When Co2Ni3Pt (Amm2) is calculated with r2SCAN, the net moment is 1.08 μB per atom.
When the (110) surface of Hf5MnFe4 (P4/mmm) (4.4 Å film) is calculated with r2SCAN, the net moment is 0.71 μB per atom.
We ran PBEsol on Np2Se5(001) (P42/nmc) (5.2 Å thick layer) (remark: doubtful: the k-mesh, or the interpolation on it, may be too coarse) and found that its net moment is 1.05 μB per atom.
We ran HSE06 on Mg2Er (P63/mmc) and found that its net moment is 1.14 μB per atom.
When the (101) surface of O2V(R) (11.9 Å thick layer) is calculated with HSE06, the net moment is 0.33 μB per atom.
We ran PBEsol on a (001) film of Pb2RuBiO6 (about 8 Å thick (on the ordered crystal's own axes)) (remark: not the ground state) and found that its net moment is 0.28 μB per atom.
We ran PBEsol on Fe3Ni5(11-20) (R3m) (3.7 Å thick layer) and found that its net moment is 1.51 μB per atom.
We ran r2SCAN+rVV10 on Co2TeO3Cl2 (P21/m) and found that its net moment is 0.75 μB per atom.
When BaSr2Fe2Si4O14 (C2) is calculated with HSE06, the net moment is 0.43 μB per atom.
When EuAgCuGe2 (F222) is calculated with rev-vdW-DF2+U, the net moment is 1.40 μB per atom.
When Pd2Co8Ni (C2/m) is calculated with HSE03, the net moment is 1.57 μB per atom.
We ran HSE06 on FeNi7Pd4 (P2/m) and found that its net moment is 0.90 μB per atom.
When Fe (P6/mmm) is calculated with SCAN+rVV10, the net moment is 2.29 μB per atom. Measurements on Fe (phase not stated) find a saturation moment per atom of 2.2 μB (300 K, bulk value).
When NiPd5(10-10) (R32) (6.7 Å thick layer) is calculated with PBEsol, the net moment is 0.45 μB per atom.
When Co3Mo(001) (Pmmn) (8.8 Å thick layer) is calculated with r2SCAN (remark: doubtful), the net moment is 0.67 μB per atom.
When Fe5Co6Ga (Immm) is calculated with PBEsol, the net moment is 1.93 μB per atom.